Computed values

Nb2VSe4 in P21/m
functional: r2SCAN
crystallographic density Dx: 6.02 g/cm^3
formation energy ΔEcp relative to the most competing phases: 54 meV atom⁻¹
atomization energy per atom: 4.97 eV per atom
DOS(EF): 0.47 per eV per atom